Computed values

Crystal  Space group  System  experiment  Theory  Remark  Result
silicon dioxide  C2, #5  Al incorporated on the Si sublattice (site 2 of 4), 25% Al  -  PBE  -  cell length a 7.951 angstrom; lattice parameter b 12.62 angstrom; c 5.013 angstrom; average distance from the dopant site to its 4 nearest neighbors 1.753 angstrom; per-atom volume change ΔV/V_0 9.833 %
ordered Cd0.5Zn0.5S  P3m1, #156  -  -  HSE06+D3(BJ)  -  calculated minimum direct band gap 2.595 eV
BiInNi3  P-6m2, #187  neutral In vacancy, 30-atom cell  -  PBE  -  average nearest-neighbor outward relaxation at the defect site 0.095 angstrom; maximum atomic displacement in the host lattice 0.248 angstrom
CoCu2 (100)  I4/mmm, #139  6.1 Å film  -  PBEsol  -  magnetic moment 0.55 μB/atom
Al3Ga2InN6  Cm, #8  neutral antisite Al on the Ga sublattice (site 2 of 2), 36-atom cell, from the pure elements  -  PET-OMat-S (machine-learned potential)  -  energy of formation -1.90 eV
Ba2O6PbSn  I4/m, #87  -  -  SCAN  doubtful: it includes the strain energy of another functional's geometry  ΔH_f -2.24 eV per atom
Br3Cd3Cl5Hg  Cm, #8  -  -  MACE-MPA-0+D3(BJ) (machine-learned potential)  -  wavenumber of the lowest-lying optical phonon at the Brillouin zone centre (negative if imaginary) 27.68 cm-1
Sr2LaTaAs4  C2/m  (100) surface, 7.1 Å film  -  r²SCAN  -  density of electronic states g(E) within roughly 0.2 eV on either side of the Fermi level 0.505 states/eV per atom
STeW  R3m, #160  -  -  PBE0@PBE  -  calculated electronic band gap 1.49 eV
KSbSe2 (001)  P2/c, #13  6.3 Å film  -  PBE  -  calculated minimum direct band gap 1.112 eV
GeHfO8Sn2  I-4m2, #119  -  -  r²SCAN  -  CBM effective mass 0.21 mₑ
6H-silicon carbide  -  N incorporated on the C sublattice (site 2 of 3), 1 in 24  -  PBEsol  -  cell length a 3.077 angstrom; c 15.08 angstrom; average distance from the dopant site to its 4 nearest neighbors 1.916 angstrom; per-atom volume change ΔV/V_0 -0.466 %
BaCaO6Ti2  P4mm, #99  -  -  PBEsol  -  cell length a 3.903 angstrom; c 7.917 angstrom; ρ_calc 5.083 g/cc; ⟨d_NN⟩ 2.054 angstrom; average nearest-neighbor distance around Ca (CN = 12) 2.726 angstrom
CoFe2Ni (100)  Imm2, #44  7.4 Å film  -  PBE  -  magnetic moment 1.96 μB/atom
C3Hf2Zr (10-10)  P-3m1, #164  5.7 Å film  -  PBEsol  -  density of electronic states g(E) within roughly 0.2 eV on either side of the Fermi level 0.665 states/eV per atom
C2HfTa  P4/mmm, #123  -  Ta0.5Hf0.5C (alloy, rock salt, Fm-3m): density 13.6 g/cm³ (X-ray diffraction)  PBEsol  -  cell length a 3.196 angstrom; c 4.508 angstrom; ρ_calc 13.83 g/cc; ⟨d_NN⟩ 2.254 angstrom; shortest interatomic distance 2.254 angstrom